Computed values

PbKSb (P6$_3$mc) / DFT-r2SCAN / formation energy -0.44 eV per atom
YAg$_2$NaCl$_6$ (R$\bar{3}$) / DFT-r2SCAN / volume 26.0 Å³ per atom